Simulation summary

## hydroxylated anatase TiO2(001), with 4.7 terminal OH per nm², surface Ti atom (bonded to 6 O; 1.5 Å below the adsorbate-free surface's top heavy atom) beside reacted NF3 (split into NO (with O from the slab, with no bond to the surface) and 3 × F (on Ti)), coverage 0.78 per nm²
PBEsol ΔSCF on r²SCAN+rVV10 geometries results
remark: its lab check passed, but had no case like this; the real surface's full reconstruction is left out; other products may be lower; less sure for a transition metal in a compound
Ti 2p3/2 relative binding energy (substrate line set to zero): -0.04 eV